crystal & symmetry & theory & energy relative to the composition-weighted average of InGaAs$_2$ and AlGaAs$_2$ in their Cm forms [meV/atom] \\
\hline
AlIn$_2$Ga$_3$As$_6$ & Cm & DFT-PBEsol & 8.234 \\